First-principles data

Formula  Symmetry  System  Method  Remark  Result  experiment
ordered AlP0.4As0.4Sb0.2  Imm2  -  HSE06 hybrid DFT  -  calculated VBM–CBM gap 1.7 eV  -
ordered IrGe0.5Si0.5 (100) surface  P21  d_slab = 4.8 Å  DFT (PBE)  -  work function Φ 4.7 eV  -
Ga3Ru (100) surface  P42/mnm  d_slab = 9.6 Å  DFT-LDA  -  work function Φ 4.4 eV  -
ordered Ge0.25Sn0.5Si0.25O2  Pmmm  -  rigid-ion Morse (force field)  -  atomic volume 10 A^3/atom  -
ordered GeTe0.5Se0.5  -  isolated sheet  r2SCAN meta-GGA  -  IP 4.4 eV  -
Sn3PtSe8  P-3m1  neutral Se vacancy (site 4 of 4), 36-atom cell, from the pure elements  DFT (PBE)  doubtful: it includes the strain energy of another functional's geometry  defect formation enthalpy ΔHf 0.9 eV  -
BiSbSe3  -  neutral Bi_Se (next to 3 Bi) in a sheet, biaxial strain ε∥ = +1.5%, cell size 35 atoms  RPBE  doubtful  work function Φ 5.2 eV  -
ordered In0.375Ga0.125Al0.5N  P1  -  SevenNet-l3i5+D3(BJ) (machine-learned potential)  -  atomic volume 12 A^3/atom  -
YMg  P-6m2  neutral Mg_Y (next to 12 Y), 24-atom host supercell  DFT (PBEsol)  -  electronic density of states near the Fermi level (within about 0.4 eV) 1.046 states/eV per atom  -
ZnCl2  Pna21  (010) surface, 7.8 Å film  HSE06@PBE  -  E_vac − E_CBM 3.4 eV  -
HgCdAsI (11-20) surface  R3m  d_slab = 6.9 Å  DFT (PBE)  -  IP 5.5 eV  -
BiSbSTe2  Cm  -  DFT (PBEsol)  -  ΔEf -0.2 eV atom⁻¹  -
ordered InSe0.5S0.5  P63mc  -  PBE+D3(BJ)  -  electron band mass 0.11 m_0  -
Bi2La (110) surface  Cmce  d_slab = 6.9 Å  r2SCAN meta-GGA  doubtful: it includes the strain energy of another functional's geometry  surface energy γ 0.6 J/m2  -
NiCo3Si8  Cmmm  neutral V_Si (next to 2 Co and 2 Ni), vs. pure elements, 24 atoms/cell  SevenNet-l3i5 (machine-learned potential)  -  defect formation enthalpy ΔHf 1.6 eV  -
sulfur(VI) oxide  R-3c  -  DFT (PBE)  -  crystallographic density Dx 4.104 g/cm³; average nearest-neighbor distance 1.699 Å; cell parameter a 4.421 Å; c lattice constant 11.48 Å; average bond length from S to its 6 closest atoms 1.699 Å  SO3 (γ, Pna21): density 2.29 g/cm³